Simulation summary

| formula | symmetry | system | theory | quadrupolar coupling constant C_Q of ¹¹⁵In [MHz] | η_Q | local spin population from Voronoi analysis [electrons] | s contribution to the site's PAW-sphere spin magnetisation [electrons] | integrated p spin density inside the atomic PAW sphere [electrons] | d-orbital spin population in the atom's PAW sphere [electrons] |
|---|---|---|---|---|---|---|---|---|---|
| bixbyite In2O3 | Ia-3 | Os on In's site, charge +1, spin 1, on the In site with 6 O at a mean 2.18 Å, about Ci symmetry, nucleus: In with 6 O at 2.12 to 2.29 Å, 3.36 Å from the atom with the most spin, mean of 2 alike | DFT-HSE06 | 163 | 0.72 | 0.012 | 0.008 | 0.005 | 0.001 |